Simulation summary

formula  space group  system  theory  bond distance r_Al–Sc (bond with the largest elongation, shear strain 17.5%) [angstrom]  bond distance r_Al–Sc (bond with the largest elongation, shear strain 19.9%) [angstrom]  bond distance r_Al–Sc (bond with the largest elongation, shear strain 21%) [angstrom]  bond distance r_Al–Sc (bond with the largest elongation, shear strain 22.8%) [angstrom]  bond distance r_Al–Sc (bond with the largest elongation, shear strain 24.5%) [angstrom]
scandium trialuminide  Pm-3m  L12 structure, in shear on (111) along [1-10], other stresses relaxed  r2SCAN  3.196  3.249  3.273  3.312  3.352